Calculated properties

r2SCAN+rVV10//rev-vdW-DF2 predicts that the reaction Al(C2H5)2(Cp)* → Al(C2H5)2* + (Cp)* on Al-terminated D023-ZrAl3(110) (remark: the same calculation in rev-vdW-DF2 missed its lab check; a reactant or product has no intact minimum) has an activation barrier from the adsorbed reactant of 0.61 eV and an energy of the transition state relative to the gas-phase reactant of -0.94 eV. r2SCAN+rVV10 predicts that the etch reaction LaCl3(s) + 2 H2O(g) → LaCl(OH)2(g) + 2 HCl(g) of LaCl3(s) (P63/m) has an overall reaction energy per atom removed of 4.72 eV. r2SCAN with semicore states gives a Ga atom (bonded to 4 O at 1.81 to 1.90 Å) in amorphous Ga-Zn-O with Ga:Zn = 5:1 (undefected host, quenched structure no. 8) (remark: such values missed their lab check; a learned potential made the glass) a quadrupole coupling C_Q of ⁷¹Ga of -19.8 MHz. r2SCAN meta-GGA predicts that Cu_Si at the coincidence interface of tetragonal MoSi2(110) with α-quartz SiO2(0001) terminated by O (solute on the most open Si site, one per 1.59 nm², 9:7 cell match, 19° rotation, SiO2 strain 4.4% and 4%) (remark: not checked against measurements; an idealized interface, with no sites tried inside the SiO2; the partner has distorted) has a segregation energy from a substitutional site in bulk MoSi2 (negative if bound) of 0.05 eV. RPBE//rev-vdW-DF2 gives Al(dmap)(CH3) adsorbed on Al-terminated θ-CuAl2(001) precovered with 3.3 dmap per nm² (1.83 nm² cell, dmap: 1-dimethylamino-2-propoxide) (remark: the same calculation in rev-vdW-DF2 missed its lab check on clean surfaces; the clean surface's cell may differ in width; it binds differently on the clean surface) a change in adsorption energy from the clean surface (positive if weaker) of 2.35 eV. r2SCAN meta-GGA predicts that interstitial Sb in amorphous La2O3 (average of the lowest-energy sites of the cells) (remark: not checked against measurements; a learned potential made the glass) has a transition level above valence band (+3/-1) of 2.25 eV. HSE06 on r2SCAN+rVV10 geometries gives GaN, layered hexagonal, buckling suppressed by constraint, cation-site dopants Zn (25%) and Sn (25%) (no applied stress, one SQS realization with cell contents Ga24Zn12Sn12N48) (remark: this method missed its lab check) a calculated band gap (counting any defect levels) of 1.07 eV. r2SCAN meta-GGA gives an O atom (bonded to 2 Ga and 1 Zn; 2.57 Å from the defect) at an O vacancy holding two H (charge 0; as two H on metals; the missing O was bonded to 2 Ga and 1 Zn; nearest metals Ga at 1.7 Å, Zn at 1.8 Å, Ga at 2.1 Å, Ga at 3.0 Å and Ga at 3.3 Å) in amorphous Ga-Zn oxide (Ga:Zn = 2:1) (remark: not checked against measurements; a learned potential made the glass; with the core hole its sign may differ) an initial-state O 1s binding-energy shift (relative to its element's mean in the defect-free film) of -0.19 eV and an initial-state O 1s binding-energy shift (relative to the same atom without the defect) of 0.03 eV.